Calculated properties

Q: What does r²SCAN+rVV10 give for C18H18Cu3N18Na2O6 (P-1)?
A: The stiffness coefficient c11 is 20.6 GPa, the stiffness coefficient c12 is 15.2 GPa, the stiffness coefficient c13 is 9.6 GPa, the stiffness coefficient c22 is 27.3 GPa, the stiffness coefficient c23 is 11.5 GPa and the stiffness coefficient c33 is 19.4 GPa.

Q: What does r²SCAN give for Np2NaCs3O9 (P-3m1)?
A: The Vzz(Na) is -0.28 ×10²¹ V/m², the quadrupole asymmetry parameter for sodium is 0.00, the absolute value of eQV_zz/h at the sodium nucleus is 0.693 MHz, the highest Na NQR frequency is 0.346 MHz, the Vzz(Np) is 24.1 ×10²¹ V/m² and the quadrupole asymmetry parameter for neptunium is 0.00.

Task: estimate the r²SCAN result for AuRh8La3 (R-3m).
Answer: compression modulus 150 GPa

Q: What does r²SCAN give for RhCoTi2As2 (Pm)?
A: The As 4s PDOS per atom integrated over occupied states is 1.6, the band center ε_4s − E_VBM of occupied As states is -11.77 eV, the As 4p PDOS per atom integrated over occupied states is 3.9 and the band center ε_4p − E_VBM of occupied As states is -3.97 eV.

Q: What does r²SCAN give for In4CuPt2 (R-3m)?
A: The small-sphere absorption in water over the 400–700 nm range is 21 μm²/μm³ and the small-sphere absorption in water over the 700–1350 nm range is 3.1 μm²/μm³.

Q: What does r²SCAN give for Rh3Mg (I4/mmm)?
A: The reflectance at 450 nm is 66 %, the reflectance at 550 nm is 66 %, the reflectance at 633 nm is 70 % and the reflectance at 650 nm is 70 %.

Q: What does r²SCAN+rVV10 give for BiSnY (Cmcm)?
A: The unscreened free-carrier plasma energy ħω_p is 5.43 eV, the minimum principal-axis bare plasma energy ħω_p,min is 2.89 eV, the lowest volume plasmon energy Ep is 14.19 eV, the Q_LSP (−ε′/ε″) at 633 nm is 0.12, the solar-weighted absorptance of an optically thick sample is 37 % and the visible light transmittance of a 10 nm film is 26 %.

Q: What does r²SCAN+rVV10 give for the 119Sn Mössbauer effect in Sn2AgCaTe4 (P2/m)?
A: The site-averaged isomer shift δIS (CaSnO3 or SnO2 reference) is 3.29 mm/s.

Task: estimate the r²SCAN result for AlCo3Y2 (P63/mmc).
Answer: Curie transition temperature 808 K, MFA critical temperature Tc 1340 K, θCW 1340 K and magnon bandwidth 798 meV

Task: estimate the r²SCAN result for CaYNi4In2 (Pmm2).
Answer: unscreened free-carrier plasma energy ħω_p 3.81 eV, minimum principal-axis bare plasma energy ħω_p,min 3.63 eV, lowest volume plasmon energy Ep 12.31 eV, Q_LSP (−ε′/ε″) at 633 nm 0.31, solar-weighted absorptance of an optically thick sample 38 % and visible light transmittance of a 10 nm film 30 %

Q: What does r²SCAN+rVV10 give for BaHI (P4/nmm)?
A: The K/μ is 1.66, the P-wave velocity VP is 3.21 km s⁻¹, the transverse sound velocity is 1.86 km s⁻¹, the mean sound velocity vm is 2.06 km s⁻¹, the ΘD is 201 K and the κ_min is 0.41 W/m-K.

Q: What does r²SCAN give for SnGa3Ni2La2 (Cmmm)?
A: The G is 51.9 GPa, the Young's modulus E is 130 GPa, the Poisson's ratio is 0.26, the D_calc is 7.26 g/cm^3, the bulk modulus is 88.4 GPa and the universal anisotropic index is 0.17.

Q: What does r²SCAN give for Sn4Al2Y3 (C2/m)?
A: The density of electronic states at εF is 0.36 per eV per atom.

Task: estimate the r²SCAN result for Co2Ra3H12 (P-3m1).
Answer: E_hull 0.0 meV per atom, atomisation energy per atom 2.91 eV/atom, D_calc 5.83 g/cm^3 and formation energy with SOC -0.443 eV/atom

Q: What does r²SCAN give for Sn6Mn6Ho (P6/mmm)?
A: The atomic volume is 19.2 Å³ per atom.

Q: What does r²SCAN give for α-eucryptite (LiAlSiO4) (R3)?
A: The compression modulus is 99 GPa.